Computed values

| Crystal | Space group | Functional | Theoretical density [g/cm3] | Mean distance to the closest neighbouring atom [Å] | Cell parameter a [Å] | Unit-cell parameter c [Å] | Pt–neighbour distance averaged over the 6 closest atoms [Å] | Zr–neighbour distance averaged over the 6 closest atoms [Å] |
|---|---|---|---|---|---|---|---|---|
| PtZr3S4Se4 | P3m1 | r2SCAN+D3(BJ) | 5.452 | 2.527 | 7.326 | 5.982 | 2.502 | 2.625 |